Simulation summary

Q: What does DFT (PBEsol) give for a substitutional Cl impurity at the N site (Cl_N) in cubic boron nitride (+1 charge state with 1 unpaired e⁻) (remark: rough, as it relaxed to another structure than r2SCAN's; that move may be an artifact of one k-point)?
A: The shortest Cl–B interatomic distance is 1.85 angstrom and the Cl–B distance (2nd to 4th nearest B atoms) is 1.89 angstrom.